DFT results

compound  symmetry  case  theory  calculated energy gap [eV]
Cd₂BeO₃  Imm2  -  GGA-PBEsol  0.42
Heusler AlCo₂Ta  -  -2.25% (001) biaxial strain, out-of-plane dimension fixed  r2SCAN+SOC  0.00